Relaxed structures from a DFT study of interstitial Cu at the P core of the 90° Shockley partial in InP (F-43m)

They can include metastable forms and reference structures, such as a clean host or a free molecule. Learned potentials proposed many of the starting structures, and made any amorphous part.

The defect in the dipole's cell (CuIn288P288, charge -2, net moment 1 μB), relaxed in r2SCAN:
577
Lattice="20.4103 -20.5032 0.021 22.9027 20.5032 -0.0398 0 0 16.707" pbc="T T T"
In 23.623 -16.663 0.014
P 16.297 -14.084 0.013
In 18.713 -13.237 0.011
P 11.415 -10.691 0.02
P 21.125 -7.269 0
In 30.665 -6.507 -0.004
In 8.954 -6.378 0.017
P 37.663 -3.864 0.026
P 8.855 -3.822 0.018
In 3.975 -2.985 0.009
In 18.917 -2.989 -0.005
In 26.064 -3.015 -0.005
P 39.702 -0.428 -0.017
In 1.138 0.426 0.007
In 8.195 0.403 0.036
In 37.263 0.425 0.003
P 22.066 2.992 -0.011
P 29.339 2.96 0.007
P 36.897 2.981 -0.007
In 17.38 3.906 -0.008
In 24.489 3.861 0.001
In 39.31 3.855 -0.022
P 31.895 6.255 0.021
P 17.446 6.448 -0.006
P 24.603 6.42 -0.008
In 34.301 7.217 -0.006
In 19.835 7.293 -0.012
In 27.027 7.264 -0.007
P 19.843 9.843 -0.01
P 27.058 9.826 -0.012
In 15.047 10.635 0.006
In 22.24 10.7 -0.016
In 29.486 10.661 0.002
P 15.006 13.176 0.038
P 29.448 13.229 -0.016
P 22.187 13.256 -0.022
In 17.37 14.086 -0.003
In 24.592 14.104 -0.024
P 24.466 16.66 -0.036
In 19.62 17.523 -0.02
In 33.077 -3.144 0.098
P 3.56 -0.445 0.071
In 31.916 3.62 0.076
P 32.998 -0.638 0.199
In 14.531 0.598 0.195
In 28.582 0.518 0.267
In 12.05 0.598 1.468
P 12.748 -3.727 1.93
In 12.67 -6.307 2.03
In 29.566 -3.013 2.038
P 30.145 -0.542 1.972
In 40.9 0.454 2.048
P 11.428 3.042 2.016
In 6.766 3.898 2.033
In 13.791 3.945 2.044
In 9.076 7.288 2.026
P 17.641 -17.499 2.104
In 20.046 -16.648 2.104
P 19.926 -14.092 2.098
P 27.094 -14.059 2.065
In 15.069 -13.234 2.105
In 22.33 -13.243 2.094
P 15.053 -10.662 2.096
P 22.287 -10.687 2.089
P 29.458 -10.676 2.068
In 31.869 -9.882 2.078
In 10.219 -9.78 2.114
In 17.477 -9.812 2.097
In 24.686 -9.827 2.087
P 31.851 -7.352 2.077
P 24.705 -7.277 2.082
P 10.233 -7.19 2.103
P 17.516 -7.249 2.1
In 19.942 -6.403 2.093
In 27.109 -6.44 2.077
P 27.186 -3.896 2.076
P 5.232 -3.825 2.109
P 20.078 -3.845 2.099
In 22.503 -2.976 2.091
In 36.487 -2.973 2.124
In 7.652 -2.92 2.143
In 15.271 -2.934 2.057
P 15.89 -0.447 2.111
P 22.829 -0.426 2.099
P 36.13 -0.435 2.123
In 4.802 0.429 2.137
In 18.258 0.427 2.103
In 25.236 0.458 2.113
P 4.404 2.975 2.076
P 18.506 2.982 2.078
P 25.699 2.997 2.082
In 35.638 3.801 2.098
In 20.899 3.858 2.085
In 28.163 3.871 2.108
P 21.008 6.416 2.077
P 28.243 6.427 2.087
P 35.558 6.378 2.077
P 13.847 6.477 2.073
In 30.71 7.188 2.11
In 16.25 7.272 2.082
In 23.41 7.284 2.08
P 16.25 9.815 2.092
P 23.44 9.843 2.074
P 30.719 9.785 2.084
In 18.636 10.68 2.077
In 25.853 10.697 2.076
P 18.586 13.231 2.072
P 25.817 13.259 2.069
In 20.972 14.098 2.068
In 28.236 14.116 2.074
P 20.847 16.651 2.054
In 23.234 17.511 2.052
P 22.89 20.06 2.051
In 34.226 -6.481 2.152
P 34.168 -3.95 2.233
P 33.228 2.856 2.177
P 7.254 -0.38 2.256
In 33.593 0.292 2.461
P 12.315 -0.425 3.854
In 28.921 0.398 4.025
P 30.647 -4.015 4.118
In 11.642 -2.89 4.089
P 26.468 -0.433 4.139
In 37.392 0.463 4.105
P 14.926 2.97 4.116
P 7.883 3.105 4.145
In 10.272 3.944 4.115
P 10.266 6.485 4.116
P 24.45 16.648 4.146
In 19.664 17.526 4.148
P 21.244 -17.516 4.193
In 23.641 -16.659 4.19
P 16.311 -14.076 4.19
P 23.522 -14.104 4.182
In 18.725 -13.231 4.188
In 25.915 -13.244 4.171
P 11.424 -10.687 4.197
P 18.691 -10.673 4.181
P 25.867 -10.693 4.171
In 28.265 -9.856 4.161
In 13.835 -9.773 4.177
In 21.103 -9.822 4.178
P 21.142 -7.265 4.175
P 28.26 -7.319 4.166
P 13.857 -7.187 4.154
In 30.664 -6.525 4.159
In 16.305 -6.369 4.185
In 23.549 -6.397 4.171
In 9.033 -6.248 4.193
P 37.718 -3.879 4.17
P 16.415 -3.806 4.192
P 23.68 -3.843 4.171
P 9.069 -3.641 4.201
In 3.949 -2.994 4.188
In 18.879 -2.969 4.183
In 26.091 -2.973 4.166
P 3.564 -0.449 4.182
P 19.3 -0.434 4.247
P 39.797 -0.423 4.156
In 1.161 0.436 4.166
In 14.71 0.398 4.191
In 21.712 0.448 4.214
P 29.392 2.941 4.158
P 22.078 2.994 4.171
P 36.925 2.999 4.181
In 17.314 3.831 4.159
In 24.503 3.867 4.168
In 39.333 3.869 4.161
P 31.911 6.268 4.205
P 17.415 6.39 4.166
P 24.616 6.43 4.165
In 34.315 7.223 4.169
In 12.663 7.297 4.16
In 19.808 7.258 4.164
In 27.038 7.293 4.173
P 12.651 9.833 4.16
P 19.831 9.814 4.16
P 27.083 9.859 4.163
In 15.053 10.648 4.179
In 22.227 10.683 4.163
In 29.516 10.71 4.162
P 15.025 13.185 4.201
P 22.179 13.239 4.155
P 29.516 13.297 4.154
In 17.395 14.077 4.162
In 24.581 14.094 4.155
In 32.968 -3.064 4.313
In 31.931 3.643 4.252
In 8.371 0.588 4.384
P 32.526 -0.577 4.697
In 10.852 0.589 5.656
P 30.233 -0.527 6
In 29.623 -2.992 6.186
In 36.535 -3.023 6.25
P 36.305 -0.472 6.179
In 25.338 0.45 6.236
In 40.942 0.453 6.244
P 11.439 3.038 6.176
P 25.703 2.999 6.247
In 28.165 3.834 6.229
In 13.828 3.86 6.218
P 13.844 6.414 6.227
P 28.244 6.403 6.249
In 9.078 7.288 6.217
In 18.638 10.663 6.248
P 18.598 13.212 6.24
P 25.808 13.243 6.243
In 20.98 14.095 6.246
In 28.225 14.094 6.236
P 20.862 16.649 6.237
In 23.247 17.519 6.242
P 22.947 20.075 6.245
P 17.643 -17.503 6.295
In 20.05 -16.649 6.288
P 19.928 -14.091 6.279
P 27.095 -14.062 6.274
In 15.077 -13.227 6.274
In 22.333 -13.239 6.273
P 15.057 -10.657 6.26
P 22.295 -10.681 6.268
P 29.462 -10.671 6.253
In 10.219 -9.778 6.28
In 17.482 -9.815 6.267
In 24.694 -9.812 6.255
In 31.863 -9.85 6.267
P 17.527 -7.255 6.258
P 24.723 -7.26 6.259
P 31.853 -7.315 6.263
P 10.23 -7.189 6.28
In 34.244 -6.487 6.309
In 19.95 -6.404 6.261
In 27.128 -6.41 6.251
In 12.668 -6.307 6.266
P 5.212 -3.855 6.266
P 27.23 -3.862 6.252
P 20.091 -3.849 6.255
P 12.735 -3.722 6.271
In 22.515 -2.974 6.256
In 7.619 -2.928 6.267
In 15.237 -2.916 6.304
P 7.007 -0.439 6.316
P 22.921 -0.435 6.259
In 4.643 0.425 6.304
In 18.089 0.436 6.325
P 4.394 2.983 6.266
P 18.482 2.978 6.254
In 20.888 3.848 6.254
In 35.661 3.822 6.28
In 6.766 3.891 6.261
P 21.001 6.409 6.253
P 35.568 6.393 6.259
In 30.69 7.22 6.259
In 16.236 7.255 6.25
In 23.407 7.271 6.252
P 16.248 9.801 6.258
P 23.437 9.832 6.25
P 30.712 9.807 6.252
In 25.849 10.684 6.252
P 34.201 -3.951 6.353
P 15.634 -0.378 6.422
P 33.255 2.877 6.381
In 33.923 0.362 6.596
P 10.577 -0.441 8.028
In 29.009 0.396 8.102
In 25.91 -13.191 8.347
P 25.885 -10.644 8.346
In 28.289 -9.802 8.336
P 28.311 -7.252 8.34
P 13.892 -7.236 8.33
In 23.547 -6.395 8.347
In 30.712 -6.404 8.34
P 37.715 -3.925 8.33
P 16.477 -3.845 8.346
P 23.681 -3.839 8.345
P 30.779 -3.847 8.309
In 26.092 -2.958 8.325
In 11.268 -2.909 8.262
P 19.355 -0.451 8.346
P 26.525 -0.427 8.296
P 39.802 -0.447 8.334
In 21.765 0.443 8.338
In 37.404 0.4 8.258
P 7.941 2.979 8.325
P 22.077 2.993 8.342
P 29.375 2.951 8.309
P 15.005 3.105 8.331
In 10.299 3.897 8.274
In 17.378 3.908 8.343
In 24.505 3.855 8.335
In 39.31 3.856 8.345
P 10.262 6.443 8.296
P 17.445 6.45 8.341
P 24.607 6.416 8.342
In 34.308 7.234 8.341
In 12.664 7.254 8.312
In 19.835 7.293 8.342
In 27.035 7.252 8.343
P 12.655 9.792 8.314
P 19.844 9.843 8.342
P 27.058 9.818 8.341
In 15.05 10.628 8.347
In 22.242 10.696 8.34
In 29.482 10.663 8.343
P 29.445 13.23 8.334
P 22.192 13.251 8.337
In 17.4 14.035 8.33
In 24.597 14.101 8.336
P 24.475 16.656 8.33
In 19.658 17.499 8.328
P 21.246 -17.517 8.379
In 23.637 -16.651 8.373
P 16.293 -14.086 8.369
P 23.529 -14.092 8.362
In 18.711 -13.235 8.366
P 11.419 -10.679 8.374
P 18.682 -10.674 8.36
In 13.842 -9.808 8.354
In 21.097 -9.821 8.355
P 21.137 -7.262 8.354
In 8.952 -6.375 8.37
In 16.331 -6.399 8.351
P 8.852 -3.819 8.372
In 3.983 -2.989 8.37
In 18.922 -2.985 8.352
P 3.588 -0.446 8.441
In 1.178 0.434 8.398
In 8.191 0.403 8.391
P 36.906 2.938 8.363
In 31.866 3.734 8.39
P 31.889 6.329 8.358
P 15.018 13.169 8.372
In 33.195 -3.093 8.524
In 14.527 0.597 8.549
P 33.955 -0.629 9.102
In 12.046 0.597 9.82
P 35.97 -0.631 10.117
P 12.748 -3.725 10.283
P 29.948 -0.464 10.3
P 27.093 -14.059 10.42
In 22.331 -13.236 10.447
P 15.038 -10.691 10.449
P 22.294 -10.679 10.441
P 29.452 -10.678 10.421
In 31.865 -9.9 10.417
In 17.464 -9.828 10.45
In 24.694 -9.812 10.437
P 31.846 -7.37 10.406
P 24.726 -7.259 10.433
In 19.942 -6.405 10.444
In 27.128 -6.404 10.425
In 12.67 -6.304 10.384
P 27.226 -3.85 10.415
In 36.527 -3.136 10.425
In 22.518 -2.966 10.432
In 29.632 -3.014 10.399
In 15.271 -2.931 10.41
P 22.915 -0.424 10.437
In 25.361 0.446 10.394
In 40.9 0.451 10.432
P 4.409 2.975 10.435
P 11.427 3.041 10.367
P 18.508 2.986 10.429
P 25.706 2.994 10.425
In 35.538 3.702 10.421
In 28.173 3.809 10.418
In 6.768 3.899 10.389
In 13.79 3.942 10.395
In 20.902 3.862 10.432
P 35.511 6.308 10.421
P 21.008 6.421 10.433
P 28.247 6.384 10.43
P 13.847 6.474 10.421
In 9.074 7.286 10.378
In 16.251 7.265 10.43
In 23.413 7.281 10.43
P 16.252 9.806 10.435
P 23.441 9.841 10.432
P 30.711 9.806 10.434
In 18.638 10.671 10.434
In 25.856 10.689 10.431
P 18.589 13.221 10.434
P 25.818 13.252 10.429
In 20.976 14.088 10.427
In 28.237 14.11 10.431
P 20.853 16.642 10.42
In 23.238 17.509 10.414
P 22.888 20.057 10.422
P 17.648 -17.505 10.462
In 20.053 -16.644 10.464
P 19.926 -14.09 10.453
In 15.03 -13.275 10.456
In 10.218 -9.774 10.465
P 17.515 -7.26 10.453
P 10.232 -7.185 10.455
In 34.238 -6.576 10.509
P 5.234 -3.831 10.47
P 20.09 -3.844 10.451
In 7.653 -2.923 10.501
P 15.891 -0.444 10.463
In 4.813 0.43 10.509
In 18.259 0.43 10.45
P 33.026 2.866 10.528
In 30.686 7.22 10.451
P 34.196 -4.053 10.621
P 7.261 -0.382 10.616
In 32.31 0.38 10.766
P 12.314 -0.424 12.206
In 11.642 -2.89 12.443
P 39.606 -0.436 12.43
In 37.125 0.418 12.378
P 21.246 -17.52 12.549
In 23.642 -16.66 12.545
P 16.282 -14.107 12.539
P 23.518 -14.106 12.535
In 18.701 -13.25 12.537
In 25.911 -13.248 12.525
P 11.423 -10.686 12.546
P 18.681 -10.688 12.532
P 25.858 -10.698 12.523
In 28.254 -9.866 12.515
In 13.834 -9.775 12.526
In 21.094 -9.83 12.529
P 21.141 -7.271 12.526
P 28.244 -7.327 12.516
P 13.857 -7.189 12.505
In 30.664 -6.601 12.504
In 16.306 -6.37 12.535
In 23.548 -6.399 12.519
In 9.033 -6.25 12.549
P 30.645 -4.089 12.455
P 37.699 -3.891 12.546
P 16.417 -3.806 12.542
P 23.687 -3.843 12.516
In 3.947 -2.998 12.547
In 18.882 -2.968 12.527
In 26.098 -2.978 12.511
P 3.554 -0.453 12.543
P 26.473 -0.431 12.519
In 1.148 0.43 12.539
In 14.709 0.4 12.541
In 21.73 0.444 12.525
In 28.893 0.416 12.45
P 14.926 2.972 12.469
P 22.08 2.993 12.517
P 29.359 2.953 12.541
P 36.857 2.965 12.494
P 7.885 3.1 12.498
In 17.315 3.834 12.51
In 39.293 3.833 12.493
In 10.273 3.938 12.467
In 24.503 3.868 12.505
P 17.413 6.392 12.52
P 24.619 6.428 12.516
P 10.264 6.477 12.467
In 34.313 7.226 12.512
In 12.662 7.285 12.51
In 19.806 7.262 12.521
In 27.049 7.27 12.517
P 12.648 9.818 12.503
P 19.826 9.819 12.525
P 27.086 9.841 12.516
In 15.059 10.604 12.534
In 22.225 10.681 12.52
In 29.514 10.706 12.524
P 22.175 13.239 12.519
P 29.517 13.293 12.513
In 17.39 14.059 12.524
In 24.579 14.091 12.513
P 24.445 16.646 12.509
In 19.639 17.524 12.492
P 9.07 -3.643 12.557
P 19.312 -0.433 12.586
In 31.859 3.761 12.617
P 31.884 6.344 12.564
P 15.035 13.133 12.563
In 32.966 -3.182 12.672
In 8.377 0.585 12.742
P 32.346 -0.704 13.127
In 10.857 0.589 14.013
P 30.389 -0.642 14.256
In 29.641 -3.113 14.546
P 36.22 -0.48 14.548
P 11.441 3.038 14.531
P 17.616 -17.514 14.624
In 20.03 -16.663 14.629
P 19.914 -14.103 14.627
P 27.09 -14.071 14.626
In 15.075 -13.229 14.629
In 22.321 -13.248 14.623
P 15.055 -10.66 14.611
P 22.285 -10.689 14.619
P 29.452 -10.69 14.602
In 31.86 -9.889 14.618
In 10.22 -9.784 14.636
In 17.48 -9.818 14.619
In 24.684 -9.82 14.608
P 31.84 -7.361 14.618
P 17.524 -7.259 14.608
P 24.713 -7.265 14.611
P 10.232 -7.193 14.633
In 19.947 -6.408 14.611
In 27.119 -6.42 14.608
In 12.668 -6.308 14.617
P 5.213 -3.858 14.621
P 20.086 -3.852 14.603
P 27.215 -3.861 14.608
P 12.736 -3.724 14.623
In 22.509 -2.982 14.598
In 36.489 -3.034 14.626
In 7.62 -2.93 14.622
P 22.884 -0.438 14.601
In 40.797 0.429 14.557
In 25.271 0.486 14.555
P 4.394 2.978 14.619
P 18.481 2.979 14.606
P 25.678 3.014 14.609
In 20.888 3.846 14.601
In 28.137 3.835 14.615
In 35.635 3.835 14.622
In 6.766 3.884 14.614
In 13.83 3.862 14.573
P 13.842 6.416 14.584
P 21.001 6.407 14.606
P 28.24 6.401 14.616
P 35.562 6.4 14.604
In 16.238 7.249 14.611
In 9.073 7.272 14.567
In 23.408 7.269 14.604
P 16.247 9.795 14.628
P 23.437 9.829 14.604
P 30.711 9.805 14.62
In 18.63 10.677 14.612
In 25.851 10.679 14.601
P 18.579 13.231 14.621
P 25.809 13.239 14.596
In 20.964 14.107 14.602
In 28.226 14.09 14.593
P 20.83 16.665 14.594
In 23.22 17.525 14.592
P 22.846 20.075 14.574
In 34.236 -6.551 14.659
P 34.187 -4.027 14.706
In 15.238 -2.915 14.654
P 7.008 -0.441 14.671
In 4.644 0.421 14.658
In 18.091 0.436 14.664
P 33.228 2.913 14.668
In 30.686 7.219 14.658
P 15.635 -0.377 14.77
In 33.857 0.412 14.824
P 10.581 -0.442 16.384
Cu 30.854 -0.437 16.426
In 11.27 -2.911 16.616
In 10.301 3.896 16.629
P 21.23 -17.524 16.72
P 23.515 -14.105 16.712
In 25.897 -13.213 16.698
P 18.68 -10.676 16.713
P 25.861 -10.67 16.699
In 13.839 -9.812 16.706
In 21.093 -9.827 16.708
In 28.265 -9.848 16.688
P 28.263 -7.31 16.694
P 13.889 -7.239 16.681
In 16.329 -6.401 16.702
In 23.534 -6.41 16.702
P 30.692 -3.988 16.684
P 23.649 -3.853 16.698
P 16.473 -3.847 16.697
P 19.335 -0.454 16.695
P 26.302 -0.448 16.675
In 21.735 0.447 16.683
P 7.943 2.978 16.679
P 15.005 3.107 16.686
P 10.262 6.442 16.651
In 12.663 7.256 16.671
P 12.652 9.794 16.679
